Calculated properties

Mobile holes (h⁺) in Na₃BeAlSi₂O₈ (space group P2₁2₁2, orthorhombic) was studied in r2SCAN+SOC, where its Seebeck coefficient (1e+18 cm⁻³ doping, 900 K) equals 831 μV K⁻¹, its Seebeck coefficient (1e+19 cm⁻³ doping, 900 K) equals 632 μV K⁻¹, its Seebeck coefficient (1e+20 cm⁻³ doping, 900 K) equals 433 μV K⁻¹ and its Seebeck coefficient (1e+21 cm⁻³ doping, 900 K) equals 230 μV K⁻¹.
Within HSE06+SOC, holes in Sr3As4 (space group Fdd2) is found to have a Seebeck coefficient (1e+18 cm⁻³ doping, 900 K) of 576 μV K⁻¹, a Seebeck coefficient (1e+19 cm⁻³ doping, 900 K) of 532 μV K⁻¹, a Seebeck coefficient (1e+20 cm⁻³ doping, 900 K) of 336 μV K⁻¹ and a Seebeck coefficient (1e+21 cm⁻³ doping, 900 K) of 149 μV K⁻¹.
Mobile holes (h⁺) in YMoN₃ (space group Ama2, orthorhombic) was studied in r2SCAN+SOC (remark: The undoped crystal's own electrons and holes change the coefficient by 10 μV/K or more up to 10¹⁸ per cm³ at 900 K, and the second set's often at heavier doping and lower temperature too. Those values hang on the gap, and on giving electrons and holes the same relaxation time. r2SCAN usually makes a gap too narrow. HSE06 gives these bands a gap of 1.98 eV), where its Seebeck coefficient (1e+18 cm⁻³ doping, 900 K) equals 728 μV K⁻¹, its Seebeck coefficient (1e+19 cm⁻³ doping, 900 K) equals 583 μV K⁻¹, its Seebeck coefficient (1e+20 cm⁻³ doping, 900 K) equals 385 μV K⁻¹ and its Seebeck coefficient (1e+21 cm⁻³ doping, 900 K) equals 186 μV K⁻¹.
Within HSE06+SOC, CB electrons in Cs₃HSe₂O₈ phase III is found to have a Seebeck coefficient (1e+18 cm⁻³ doping, 900 K) of -551 μV K⁻¹, a Seebeck coefficient (1e+19 cm⁻³ doping, 900 K) of -354 μV K⁻¹ and a Seebeck coefficient (1e+20 cm⁻³ doping, 900 K) of -170 μV K⁻¹.
Within HSE06+SOC, CB electrons in Pb₂(BO₃)Br (space group P321, trigonal) is found to have a Seebeck coefficient (1e+18 cm⁻³ doping, 900 K) of -739 μV K⁻¹, a Seebeck coefficient (1e+19 cm⁻³ doping, 900 K) of -540 μV K⁻¹, a Seebeck coefficient (1e+20 cm⁻³ doping, 900 K) of -343 μV K⁻¹ and a Seebeck coefficient (1e+21 cm⁻³ doping, 900 K) of -153 μV K⁻¹.
Within HSE06+SOC, holes in SrGaAsO (space group P63mc) is found to have a Seebeck coefficient (1e+18 cm⁻³ doping, 900 K) of 608 μV K⁻¹, a Seebeck coefficient (1e+19 cm⁻³ doping, 900 K) of 412 μV K⁻¹, a Seebeck coefficient (1e+20 cm⁻³ doping, 900 K) of 234 μV K⁻¹ and a Seebeck coefficient (1e+21 cm⁻³ doping, 900 K) of 101 μV K⁻¹.
CB electrons in Pd₅GaP (space group P4/mmm, tetragonal) was studied in r2SCAN+SOC (remark: The undoped crystal's own electrons and holes change the coefficient by 10 μV/K or more up to 10²¹ per cm³ at 300 K, up to 10²¹ at 600 K and up to 10²¹ at 900 K, and the second set's often at heavier doping and lower temperature too. Those values hang on the overlap, and on giving electrons and holes the same relaxation time. r2SCAN can close a real gap), where its Seebeck coefficient (1e+18 cm⁻³ doping, 900 K) equals -5 μV K⁻¹, its Seebeck coefficient (1e+19 cm⁻³ doping, 900 K) equals -5 μV K⁻¹, its Seebeck coefficient (1e+20 cm⁻³ doping, 900 K) equals -6 μV K⁻¹ and its Seebeck coefficient (1e+21 cm⁻³ doping, 900 K) equals -12 μV K⁻¹.
Within HSE06+SOC, electrons in Ag2Ga2TeS3 (space group C2) is found to have a Seebeck coefficient (1e+18 cm⁻³ doping, 900 K) of -414 μV K⁻¹, a Seebeck coefficient (1e+19 cm⁻³ doping, 900 K) of -223 μV K⁻¹ and a Seebeck coefficient (1e+20 cm⁻³ doping, 900 K) of -81 μV K⁻¹.
CB electrons in β-SbO₂ (space group C2/c, monoclinic) was studied in r2SCAN+SOC, where its Seebeck coefficient (1e+18 cm⁻³ doping, 900 K) equals -661 μV K⁻¹, its Seebeck coefficient (1e+19 cm⁻³ doping, 900 K) equals -463 μV K⁻¹, its Seebeck coefficient (1e+20 cm⁻³ doping, 900 K) equals -267 μV K⁻¹ and its Seebeck coefficient (1e+21 cm⁻³ doping, 900 K) equals -91 μV K⁻¹.
Within r2SCAN+SOC, holes in InTaO3 (space group C2/m) is found to have a Seebeck coefficient (1e+18 cm⁻³ doping, 900 K) of 767 μV K⁻¹, a Seebeck coefficient (1e+19 cm⁻³ doping, 900 K) of 568 μV K⁻¹, a Seebeck coefficient (1e+20 cm⁻³ doping, 900 K) of 370 μV K⁻¹ and a Seebeck coefficient (1e+21 cm⁻³ doping, 900 K) of 166 μV K⁻¹.
CB electrons in TlH₂PO₄ (space group P2₁/c, monoclinic) was studied in r2SCAN+SOC, where its Seebeck coefficient (1e+18 cm⁻³ doping, 900 K) equals -690 μV K⁻¹, its Seebeck coefficient (1e+19 cm⁻³ doping, 900 K) equals -492 μV K⁻¹, its Seebeck coefficient (1e+20 cm⁻³ doping, 900 K) equals -294 μV K⁻¹ and its Seebeck coefficient (1e+21 cm⁻³ doping, 900 K) equals -111 μV K⁻¹.
Mobile holes (h⁺) in K₂ZnSi₂O₆ (space group C222₁, orthorhombic) was studied in r2SCAN+SOC (remark: The holes are so heavy that they may hop rather than move in bands, which the calculation assumes), where its Seebeck coefficient (1e+18 cm⁻³ doping, 900 K) equals 856 μV K⁻¹, its Seebeck coefficient (1e+19 cm⁻³ doping, 900 K) equals 658 μV K⁻¹, its Seebeck coefficient (1e+20 cm⁻³ doping, 900 K) equals 460 μV K⁻¹ and its Seebeck coefficient (1e+21 cm⁻³ doping, 900 K) equals 262 μV K⁻¹.
Within r2SCAN+SOC, electrons in cubic CdO2 (space group Pa-3) is found to have a Seebeck coefficient (1e+18 cm⁻³ doping, 900 K) of -794 μV K⁻¹, a Seebeck coefficient (1e+19 cm⁻³ doping, 900 K) of -595 μV K⁻¹, a Seebeck coefficient (1e+20 cm⁻³ doping, 900 K) of -396 μV K⁻¹ and a Seebeck coefficient (1e+21 cm⁻³ doping, 900 K) of -194 μV K⁻¹.
Holes in ZnAl2Se4 (space group Fd-3m) was studied in HSE06+SOC, where its Seebeck coefficient (1e+18 cm⁻³ doping, 900 K) equals 761 μV K⁻¹, its Seebeck coefficient (1e+19 cm⁻³ doping, 900 K) equals 563 μV K⁻¹, its Seebeck coefficient (1e+20 cm⁻³ doping, 900 K) equals 364 μV K⁻¹ and its Seebeck coefficient (1e+21 cm⁻³ doping, 900 K) equals 165 μV K⁻¹.
Within r2SCAN+SOC, holes in Sr(AsF6)F (space group P-1) is found to have a Seebeck coefficient (1e+18 cm⁻³ doping, 900 K) of 791 μV K⁻¹, a Seebeck coefficient (1e+19 cm⁻³ doping, 900 K) of 593 μV K⁻¹, a Seebeck coefficient (1e+20 cm⁻³ doping, 900 K) of 395 μV K⁻¹ and a Seebeck coefficient (1e+21 cm⁻³ doping, 900 K) of 198 μV K⁻¹.
Within r2SCAN+SOC, electrons in 2H-MoS2 (space group P63/mmc) (remark: The undoped crystal's own electrons and holes change the coefficient by 10 μV/K or more up to 10¹⁸ per cm³ at 900 K, and the second set's often at heavier doping and lower temperature too. Those values hang on the gap, and on giving electrons and holes the same relaxation time. r2SCAN usually makes a gap too narrow. HSE06 gives these bands a gap of 1.46 eV) is found to have a Seebeck coefficient (1e+18 cm⁻³ doping, 900 K) of -607 μV K⁻¹, a Seebeck coefficient (1e+19 cm⁻³ doping, 900 K) of -577 μV K⁻¹, a Seebeck coefficient (1e+20 cm⁻³ doping, 900 K) of -381 μV K⁻¹ and a Seebeck coefficient (1e+21 cm⁻³ doping, 900 K) of -188 μV K⁻¹.
Within HSE06+SOC, mobile holes (h⁺) in Hg₃BeSe₄ (space group I4̄2m, tetragonal) is found to have a Seebeck coefficient (1e+18 cm⁻³ doping, 900 K) of 379 μV K⁻¹, a Seebeck coefficient (1e+19 cm⁻³ doping, 900 K) of 464 μV K⁻¹, a Seebeck coefficient (1e+20 cm⁻³ doping, 900 K) of 280 μV K⁻¹ and a Seebeck coefficient (1e+21 cm⁻³ doping, 900 K) of 128 μV K⁻¹.
Within r2SCAN+SOC, mobile holes (h⁺) in α-WO₃ (space group P4/nmm, tetragonal) (remark: The undoped crystal's own electrons and holes change the coefficient by 10 μV/K or more up to 10¹⁸ per cm³ at 600 K and up to 10¹⁹ at 900 K, and the second set's often at heavier doping and lower temperature too. Those values, of which some even have their sign reversed, hang on the gap, and on giving electrons and holes the same relaxation time. r2SCAN usually makes a gap too narrow. HSE06 gives these bands a gap of 1.70 eV) is found to have a Seebeck coefficient (1e+18 cm⁻³ doping, 900 K) of -196 μV K⁻¹, a Seebeck coefficient (1e+19 cm⁻³ doping, 900 K) of 490 μV K⁻¹, a Seebeck coefficient (1e+20 cm⁻³ doping, 900 K) of 362 μV K⁻¹ and a Seebeck coefficient (1e+21 cm⁻³ doping, 900 K) of 169 μV K⁻¹.
Within HSE06+SOC, mobile holes (h⁺) in CaMg₂P₂ (space group P3̄m1, trigonal) is found to have a Seebeck coefficient (1e+18 cm⁻³ doping, 900 K) of 649 μV K⁻¹, a Seebeck coefficient (1e+19 cm⁻³ doping, 900 K) of 453 μV K⁻¹, a Seebeck coefficient (1e+20 cm⁻³ doping, 900 K) of 269 μV K⁻¹ and a Seebeck coefficient (1e+21 cm⁻³ doping, 900 K) of 126 μV K⁻¹.
CB electrons in Na₂Ga₂GeS₆ (space group Fdd2, orthorhombic) was studied in HSE06+SOC, where its Seebeck coefficient (1e+18 cm⁻³ doping, 900 K) equals -603 μV K⁻¹, its Seebeck coefficient (1e+19 cm⁻³ doping, 900 K) equals -406 μV K⁻¹, its Seebeck coefficient (1e+20 cm⁻³ doping, 900 K) equals -225 μV K⁻¹ and its Seebeck coefficient (1e+21 cm⁻³ doping, 900 K) equals -84 μV K⁻¹.
CB electrons in Dion–Jacobson RbCa₂Ta₃O₁₀ was studied in HSE06+SOC, where its Seebeck coefficient (1e+18 cm⁻³ doping, 900 K) equals -532 μV K⁻¹, its Seebeck coefficient (1e+19 cm⁻³ doping, 900 K) equals -334 μV K⁻¹ and its Seebeck coefficient (1e+20 cm⁻³ doping, 900 K) equals -144 μV K⁻¹.
Within r2SCAN+SOC, CB electrons in VO(AsO₄) (space group Pnma, orthorhombic) (remark: The electrons are so heavy that they may hop rather than move in bands, which the calculation assumes) is found to have a Seebeck coefficient (1e+18 cm⁻³ doping, 900 K) of -807 μV K⁻¹, a Seebeck coefficient (1e+19 cm⁻³ doping, 900 K) of -609 μV K⁻¹, a Seebeck coefficient (1e+20 cm⁻³ doping, 900 K) of -410 μV K⁻¹ and a Seebeck coefficient (1e+21 cm⁻³ doping, 900 K) of -211 μV K⁻¹.
CB electrons in paraelectric SbSI was studied in r2SCAN+SOC, where its Seebeck coefficient (1e+18 cm⁻³ doping, 900 K) equals -652 μV K⁻¹, its Seebeck coefficient (1e+19 cm⁻³ doping, 900 K) equals -454 μV K⁻¹, its Seebeck coefficient (1e+20 cm⁻³ doping, 900 K) equals -258 μV K⁻¹ and its Seebeck coefficient (1e+21 cm⁻³ doping, 900 K) equals -86 μV K⁻¹.
Holes in ZnSnP14 (space group Pnma) was studied in r2SCAN+SOC (remark: The undoped crystal's own electrons and holes change the coefficient by 10 μV/K or more up to 10¹⁸ per cm³ at 900 K, and the second set's often at heavier doping and lower temperature too. Those values hang on the gap, and on giving electrons and holes the same relaxation time. r2SCAN usually makes a gap too narrow. In the DFT code and without spin-orbit coupling, HSE06 gives these bands a gap of 1.88 eV), where its Seebeck coefficient (1e+18 cm⁻³ doping, 900 K) equals 721 μV K⁻¹, its Seebeck coefficient (1e+19 cm⁻³ doping, 900 K) equals 540 μV K⁻¹, its Seebeck coefficient (1e+20 cm⁻³ doping, 900 K) equals 343 μV K⁻¹ and its Seebeck coefficient (1e+21 cm⁻³ doping, 900 K) equals 151 μV K⁻¹.